First-principles data

| Crystal | Case | Theory | Zero-point correction to the activation barrier (from the adsorbed state) [eV] | Zero-point correction to the transition-state energy (relative to the separated reactants) [eV] | Zero-point correction to the adsorption energy before reaction [eV] | Zero-point correction to the reaction energy (from the separated reactants to the separated products) [eV] |
|---|---|---|---|---|---|---|
| low-cristobalite SiO2(101) carrying 4.9 single (Q³) SiOH groups per 100 Å² | reaction O-GeH3* + H2O → O-GeH2(OH)* + H2 (co-reactant's ligand exchange; following O-H* + Ge2H6 → O-GeH3* + GeH4; the grafted Ge is bonded to one O of the surface; GeH3 = germyl), calculated in a cell of 1.63 square nanometers | r2SCAN+rVV10 | -0.11 | 0.00 | 0.11 | -0.10 |
| Ge(100)-(2×1) with OH-Ge-Ge-H dimers, all oriented the same way along the row | reaction O-H* + ZnEt2 → O-ZnEt* + C2H6 (first ligand exchange), cell cross-section 1.28 nm² parallel to the surface | r2SCAN+rVV10 | -0.10 | -0.09 | 0.01 | 0.02 |